DFT results

clean Si(100)-p(2×2) buckled-dimer surface after addition of 6.8 HCl per nm², recoil ejection of Cl from the surface, 1.18 nm² slab at 0 K, outermost Cl with 1 bond to substrate Si, launched at 4.811 eV along the outward normal, single run by r²SCAN molecular dynamics => gain in potential energy (at 10.19 fs) 0.51 eV, gain in potential energy (at 22.07 fs) 1.35 eV, gain in potential energy (at 35.23 fs) 2.02 eV, gain in potential energy (at 57.23 fs) 2.71 eV, gain in potential energy (at 116.63 fs) 3.34 eV, gain in potential energy (at 233.23 fs) 3.37 eV
reconstruction of clean monoclinic HfO2(001) in which 2 F were then put in place of O at 11.4 per nm², recoil ejection of HfF4 from the surface, single trajectory, E_recoil = 19.1 eV, HfF4 with its bridging ligands kicked collectively along the outward normal, 2 Hf–O + 1 Hf–F + 4 F–Hf bonds to the surface, Hf depth 1.22 Å below the top atom, cell area 1.06 nm², 0 K by r²SCAN molecular dynamics (remark: may be off, as the trajectory didn't conserve energy well) => gain in potential energy (at 363.11 fs) 13.84 eV, gain in potential energy (at 410.8 fs) 13.24 eV, gain in potential energy (at 456.25 fs) 14.74 eV
F/Mo(100) at a coverage of 7.6 atoms/nm², recoil ejection of MoF from the surface, single trajectory, E_recoil = 8.575 eV, whole-group kick of MoF (shared ligands counted) outward along the normal, 9 Mo-Mo + 1 Mo-F + 1 F-Mo anchoring bonds, Mo depth 1.52 Å below the highest atom, 0.79 nm² cell at 0 K by r²SCAN molecular dynamics => gain in potential energy (at 15.12 fs) 1.75 eV, gain in potential energy (at 32.21 fs) 3.15 eV, gain in potential energy (at 51.55 fs) 4.69 eV, gain in potential energy (at 74.42 fs) 5.34 eV, gain in potential energy (at 100.57 fs) 5.95 eV, gain in potential energy (at 129.99 fs) 6.44 eV
rearranged form of amorphous SiO2 with OH, then modified (added HF: 0.7 per nm²), recoil ejection of Si(OH)2 from the surface, kick along the outward normal to the group Si(OH)2 as a whole, which has 2 Si-O bonds to the surface and whose Si lies 2.52 Å below the highest atom, 1.45 nm² cell at 0 K, one trajectory after a recoil of 16.64 eV by r²SCAN molecular dynamics (remark: a learned potential made the glass) => gain in potential energy (at 82.78 fs) 11.07 eV, gain in potential energy (at 103.35 fs) 11.44 eV, gain in potential energy (at 130.93 fs) 11.99 eV, gain in potential energy (at 162.43 fs) 11.32 eV
Si0.5Ge0.5(100)-(2×1) with one H on each dimer atom, then O added at 19.6 per nm², recoil ejection of SiO from the surface, kick along the outward normal to the group SiO as a whole with ligands that it shared with its neighbours, which has 2 Si-O, 1 Si-Ge and 1 O-Si bonds to the surface and whose Si lies 4.75 Å below the highest atom, 1.22 nm² cell at 0 K, one trajectory after a recoil of 16.37 eV by r²SCAN molecular dynamics (remark: may be off, as the trajectory didn't conserve energy well) => gain in potential energy (at 121.59 fs) 11.26 eV, gain in potential energy (at 154.59 fs) 10.68 eV, gain in potential energy (at 192.09 fs) 10.83 eV, gain in potential energy (at 229.59 fs) 11.30 eV, gain in potential energy (at 265.59 fs) 10.70 eV